Task: estimate the EAM (force field) result for CuAg6 [#166].
Answer: single-crystal elastic constant C44 28.25 GPa, VRH Poisson's ratio 0.366, isotropic aggregate V_P 3.850 km/s, speed of sound (shear waves, polycrystal) 1.769 km/s and θ_D from elastic constants 233.7 K

Task: estimate the PET-OMat-S (machine-learned potential) result for PdV2 [#129].
Answer: single-crystal elastic constant C44 47.99 GPa, VRH Poisson's ratio 0.382, isotropic aggregate V_P 5.332 km/s, speed of sound (shear waves, polycrystal) 2.333 km/s and θ_D from elastic constants 324.7 K

Q: What does MACE-MPA-0 (machine-learned potential) give for In2CuNiPd [#156]?
A: The single-crystal elastic constant C44 is 28.83 GPa, the VRH Poisson's ratio is 0.338, the isotropic aggregate V_P is 4.046 km/s, the speed of sound (shear waves, polycrystal) is 2.000 km/s and the θ_D from elastic constants is 257.4 K.

Q: What does SevenNet-0+D3(BJ) (machine-learned potential) give for TlLaI [#164]?
A: The single-crystal elastic constant C44 is 11.91 GPa and the VRH Poisson's ratio is 0.361.

Q: What does PET-OMat-S (machine-learned potential) give for Rh4PdGa5 [P4/mmm]?
A: The single-crystal elastic constant C44 is 60.31 GPa, the VRH Poisson's ratio is 0.357, the isotropic aggregate V_P is 4.804 km/s, the speed of sound (shear waves, polycrystal) is 2.265 km/s and the θ_D from elastic constants is 312.9 K.

Q: What does MACE-MPA-0 (machine-learned potential) give for Sc2Zr3N4 [P-3m1] (remark: doubtful: the cell is unstable against strain in DFT)?
A: The single-crystal elastic constant C44 is 49.27 GPa, the VRH Poisson's ratio is 0.285, the isotropic aggregate V_P is 7.002 km/s, the speed of sound (shear waves, polycrystal) is 3.836 km/s and the θ_D from elastic constants is 539.5 K.

Task: estimate the SevenNet-l3i5 (machine-learned potential) result for AlAu6La2 [#164].
Answer: single-crystal elastic constant C44 26.45 GPa, VRH Poisson's ratio 0.401, isotropic aggregate V_P 3.071 km/s, speed of sound (shear waves, polycrystal) 1.250 km/s and θ_D from elastic constants 150.4 K

Task: estimate the PET-OMAD-S (machine-learned potential) result for AlPt2MgBa [#119].
Answer: single-crystal elastic constant C44 35.20 GPa, VRH Poisson's ratio 0.335, isotropic aggregate V_P 3.648 km/s, speed of sound (shear waves, polycrystal) 1.817 km/s and θ_D from elastic constants 219.1 K

Task: estimate the PET-OMAD-S (machine-learned potential) result for InV2 [#139].
Answer: single-crystal elastic constant C44 88.07 GPa, VRH Poisson's ratio 0.284, isotropic aggregate V_P 5.447 km/s, speed of sound (shear waves, polycrystal) 2.991 km/s and θ_D from elastic constants 397.6 K

Task: estimate the MACE-MPA-0 (machine-learned potential) result for TiLi2TeO6 [#146].
Answer: single-crystal elastic constant C44 9.69 GPa, Γ-point frequency of the computational cell's topmost phonon branch 656.4 cm^-1 and VRH Poisson's ratio 0.334

Task: estimate the PET-OMat-S (machine-learned potential) result for TaCs2Br6 [#164].
Answer: single-crystal elastic constant C44 0.65 GPa, VRH Poisson's ratio 0.332, isotropic aggregate V_P 1.482 km/s, speed of sound (shear waves, polycrystal) 0.743 km/s and θ_D from elastic constants 73.55 K

Q: What does PET-OMAD-S (machine-learned potential) give for IrLiCs2Br6 [#164]?
A: The single-crystal elastic constant C44 is 1.98 GPa and the VRH Poisson's ratio is 0.293.

Task: estimate the PET-OMAD-S (machine-learned potential) result for Al4RhRu3 [#139].
Answer: single-crystal elastic constant C44 121.2 GPa, VRH Poisson's ratio 0.276, isotropic aggregate V_P 6.492 km/s, speed of sound (shear waves, polycrystal) 3.613 km/s and θ_D from elastic constants 508.0 K

Task: estimate the PET-OMAD-S (machine-learned potential) result for YAg2GaAl [P4/nmm].
Answer: single-crystal elastic constant C44 44.72 GPa, VRH Poisson's ratio 0.349, isotropic aggregate V_P 4.318 km/s, speed of sound (shear waves, polycrystal) 2.079 km/s and θ_D from elastic constants 260.2 K

Q: What does PET-MAD-S 1.6+D3(BJ) (machine-learned potential) give for Zn2HgS2Se [#156]?
A: The single-crystal elastic constant C44 is 18.86 GPa, the VRH Poisson's ratio is 0.346, the isotropic aggregate V_P is 4.001 km/s, the speed of sound (shear waves, polycrystal) is 1.944 km/s and the θ_D from elastic constants is 230.9 K.

Task: estimate the PET-MAD-S 1.6+D3(BJ) (machine-learned potential) result for Cd3Mg2S3Se2 [#160].
Answer: single-crystal elastic constant C44 15.22 GPa, VRH Poisson's ratio 0.360, isotropic aggregate V_P 4.325 km/s, speed of sound (shear waves, polycrystal) 2.020 km/s and θ_D from elastic constants 230.9 K

Q: What does MACE-MPA-0 (machine-learned potential) give for CoRuHfSc [#99]?
A: The single-crystal elastic constant C44 is 56.15 GPa, the VRH Poisson's ratio is 0.285, the isotropic aggregate V_P is 4.957 km/s, the speed of sound (shear waves, polycrystal) is 2.716 km/s and the θ_D from elastic constants is 356.0 K.

Q: What does EAM (force field) give for CuPt5Co4 [#123]?
A: The single-crystal elastic constant C44 is 94.20 GPa and the VRH Poisson's ratio is 0.371.

Task: estimate the PET-MAD-S 1.6 (machine-learned potential) result for Ga3AuPd4Sr2 [#115].
Answer: single-crystal elastic constant C44 20.19 GPa and VRH Poisson's ratio 0.408

Q: What does rVV10 give for VMg2I6 [#162]?
A: The single-crystal elastic constant C44 is 6.45 GPa, the highest spin moment of any atom is 2.720 Bohr magnetons and the VRH Poisson's ratio is 0.276.

Task: estimate the EAM (force field) result for CuAg3Co3 [#160].
Answer: single-crystal elastic constant C44 39.67 GPa, VRH Poisson's ratio 0.356, isotropic aggregate V_P 4.636 km/s, speed of sound (shear waves, polycrystal) 2.189 km/s and θ_D from elastic constants 303.9 K

Task: estimate the MACE-MPA-0+D3(BJ) (machine-learned potential) result for TiCdTeO6 [#149].
Answer: single-crystal elastic constant C44 45.44 GPa, VRH Poisson's ratio 0.311, isotropic aggregate V_P 5.960 km/s, speed of sound (shear waves, polycrystal) 3.123 km/s and θ_D from elastic constants 449.7 K

Task: estimate the PET-OMat-S (machine-learned potential) result for CoRu4 [#166].
Answer: single-crystal elastic constant C44 130.9 GPa, VRH Poisson's ratio 0.254, isotropic aggregate V_P 6.274 km/s, speed of sound (shear waves, polycrystal) 3.603 km/s and θ_D from elastic constants 502.8 K

Q: What does GFN1-xTB (tight binding) give for Si2Ge [P43212]?
A: The single-crystal elastic constant C44 is 38.19 GPa, the VRH Poisson's ratio is 0.236, the empirically estimated Vickers hardness is 5.819 GPa, the isotropic aggregate V_P is 5.726 km/s, the speed of sound (shear waves, polycrystal) is 3.366 km/s and the θ_D from elastic constants is 402.9 K.